Calculated properties

At the r²SCAN+rVV10 level, Sc3GeTe2 [#70] shows an elongation of the equilibrium shape of 1.01, a flatness of the equilibrium shape of 1.01, a share of the equilibrium shape on its main form of face of 66 %, a mean surface energy of the equilibrium shape of 0.729 J/m², a formation energy of a 5 nm particle of -1.123 eV per atom and a sphericity of the equilibrium shape of 0.81.